Computed values

## cubic MoSnO4 (P2_13, no. 198), under biaxial strain of +3% in the (001) plane, other dimensions fixed
r²SCAN results
static relative permittivity: 16.1

## tetragonal B4CO4 (I-4, no. 82)
PBEsol results
static relative permittivity: 7.4

## orthorhombic GaO (Imm2, no. 44)
r²SCAN results
static relative permittivity: 7.6

## scheelite-type CaWO4, (001) in-plane biaxial strain of +1.5%
PBEsol results
static relative permittivity: 11.7
experiment: unstrained CaWO4 (I41/a): static permittivity 10 (ceramic, microwave frequency)

## monoclinic Sr2ZrTiO6 (C2/m, no. 12), (001) in-plane biaxial strain of -1.6%
PBEsol results
static relative permittivity: 62.0

## monoclinic Rb2Zn2OSe2 (C2/m, no. 12), -2% [100] uniaxial strain
r²SCAN results
static relative permittivity: 9.6

## Rb2MgCdF6 (Fm-3m), +1.5% biaxial strain in the (001) plane
PBEsol results
static relative permittivity: 8.8

## tetragonal ordered ZnS0.5Se0.5 (I-42d, no. 122)
PBEsol results
static relative permittivity: 9.7

## monoclinic Mg3PBrI2 (Pm, no. 6)
PBEsol results
static relative permittivity: 7.0

## Ba2LaTaO6 (C2/m)
r²SCAN results
static relative permittivity: 38.3
experiment: Ba2LaTaO6 (phase not stated): static permittivity 37.1 (ceramic, microwave frequency)

## rhombohedral CaCAs2 (R-3m, no. 166)
PBEsol results
remark: doubtful
static relative permittivity: 21.7

## cubic CsRbV2N4 (F-43m, no. 216)
PBEsol results
remark: doubtful
static relative permittivity: 63.8